DFT results

| Compound | Case | Functional | Remark | (+1/0) charge transition level above the a-HfO2 VBM [eV] |
|---|---|---|---|---|
| near-interface oxygen vacancy in the a-HfO2/a-SiO2 stack with 2 Al substituted for 2 Hf next to the vacancy | 1.2 Å deep in a-HfO2, measured from interface 1 | DFT (r2SCAN) | one site in one model; one charge is only metastable; includes a wider rearrangement of the stack; the same calculation in HSE06 missed its lab check | -1.37 |